## ordered Sn0.6Ge0.4 (space group C2, No. 5), substitutional Sb impurity at the Sn site (Sb(Sn)) (site 1 of 6), 1 out of 18
HSE results
substitution energy E_sub: 0.37 eV

## AlHf3N (space group Cmcm, No. 63), substitutional W impurity at the Hf site (W(Hf)) (15-fold site), 1 out of 18
r²SCAN+SOC results
remark: doubtful: it includes the strain energy of another functional's geometry
substitution energy E_sub: 1.65 eV

## ScAlO3 perovskite (space group Pnma), Te substituting for Al, 1 in 8
HSE results
substitution energy E_sub: 11.53 eV

## cubic perovskite NbBaO3 (space group Pm-3m, No. 221), substitutional Ca impurity at the Ba site (Ca(Ba)), 1 out of 8
HSE results
remark: doubtful: it includes the strain energy of another functional's geometry
substitution energy E_sub: 0.68 eV